Simulation summary

Sn2Y (Cmmm) was studied in r2SCAN, where its ρλ product along the least favorable axis equals 23.9 ×10⁻¹⁶ Ω m². CoCuRb2F6 (Cmmm) was studied in r²SCAN+U shifted to the HSE06 gap, where its refractive index at 589 nm for light polarized along a equals 1.66, its b-axis refractive index at 589 nm equals 1.54 and its c-axis refractive index at 589 nm equals 1.65. Ir4Rh5Ta4 (I4/m) was studied in r2SCAN, where its average volume per atom equals 15.0 Å3/atom. Within r2SCAN, RuAlSrO6 (P312) is found to have a zz component of the Sr electric-field-gradient tensor in its principal axis system of -1.86 ×10²¹ V/m², a quadrupole asymmetry parameter for strontium of 0.00, a Sr quadrupolar coupling magnitude of 13.7 MHz, a highest nuclear quadrupole resonance frequency of strontium of 2.29 MHz, a zz component of the Al electric-field-gradient tensor in its principal axis system of -0.141 ×10²¹ V/m² and a quadrupole asymmetry parameter for aluminum of 0.00. Within r²SCAN+rVV10, Bi2Sr6NS (Fm-3m) is found to have a Fermi-level density of states of 0.30 per eV per atom. Y4NiPt3 (Pm) was studied in r2SCAN, where its average volume per atom equals 21.6 Å3/atom. Within HSE06, Bi2LaO4Br (P4/mmm) is found to have a theoretical min. direct gap of 2.87 eV, a theoretical Eg (with SOC) of 1.86 eV and a theoretical smallest same-k valence-to-conduction gap with SOC of 2.67 eV. Within r2SCAN, Ga4Cu4Ca3 (I-43m) is found to have a minimum copper–gallium bond distance d_min of 2.33 angstrom and a minimum calcium–gallium bond distance d_min of 3.08 angstrom. AlRuNiFe (F-43m) was studied in r2SCAN, where its Im ε_inter at ħω = 3 eV equals 20 and its Im ε_inter at ħω = 5 eV equals 7.4. Within HSE06, Ba2C4O4N4 (P-1) is found to have a theoretical Eg of 5.74 eV. Within r²SCAN+rVV10, Sm2SeCl4 (C2/c) (remark: 4f levels left out) is found to have a theoretical min. direct gap of 3.52 eV. Within r2SCAN, K3HgN5O11 (Pnma) is found to have an electron DOS effective mass of 18 m0, an effective conduction band density of states (300 K) of 1.9e+21 cm⁻³, a CB1–CB2 separation of 0.00 eV, an effective mass of a hole (m*h) of 12 m0, a hole DOS mass mdh of 12 m0 and an effective density of states for holes at T = 300 K of 1e+21 cm⁻³. CrNi2Pt9 (P4/mmm) was studied in r2SCAN, where its ⟨q_Bader⟩(Cr) equals 1.20 e, its ⟨q_Bader⟩(Ni) equals 0.54 e and its ⟨q_Bader⟩(Pt) equals -0.25 e. ZnLaSbO (R-3m) was studied in r2SCAN, where its Zn quadrupolar coupling magnitude equals 8.13 MHz, its highest nuclear quadrupole resonance frequency of zinc equals 2.44 MHz, its zz component of the Sb electric-field-gradient tensor in its principal axis system equals 3.98 ×10²¹ V/m², its quadrupole asymmetry parameter for antimony equals 0.00, its Sb quadrupolar coupling magnitude equals 52.3 MHz and its highest nuclear quadrupole resonance frequency of antimony equals 15.7 MHz. Within r2SCAN, Rh3Nb2MgSb3 (Cc) is found to have a theoretical min. direct gap of 0.93 eV and a theoretical Eg (with SOC) of 0.87 eV. C9H14O2 (P2_1) was studied in r²SCAN+rVV10, where its compression modulus equals 11 GPa. Zn2Pd2MgLa (P-3m1) was studied in r2SCAN, where its ρλ product along the least favorable axis equals 24.9 ×10⁻¹⁶ Ω m². KCO (I4/mmm) was studied in r²SCAN + spin-orbit coupling, where its r2SCAN band gap with spin-orbit coupling equals 2.86 eV. Within HSE06, MoF5 (C2/c) is found to have a theoretical Eg of 1.87 eV. FeCrAs (F-43m) was studied in r2SCAN, where its Bader volume averaged over Cr sites equals 12.0 Å^3, its Bader volume averaged over Fe sites equals 12.5 Å^3 and its Bader volume averaged over As sites equals 21.0 Å^3. Au4CuPd3 (C2/m) was studied in r2SCAN, where its real part of the dielectric constant at a wavelength of 633 nm equals -6.8 and its optical dielectric constant (imaginary part, 633 nm) equals 16. RuCoYSi2 (I-4m2) was studied in r2SCAN, where its Im ε_inter at ħω = 3 eV equals 10 and its Im ε_inter at ħω = 5 eV equals 7.7. Within r2SCAN, Zr3Mg4 (I4/mmm) is found to have a shortest Mg–Mg bond length of 3.13 angstrom, a minimum magnesium–zirconium bond distance d_min of 3.16 angstrom and a shortest Zr–Zr bond length of 3.16 angstrom. ZnLiKO2 (C2/m) was studied in r2SCAN, where its compression modulus equals 68 GPa.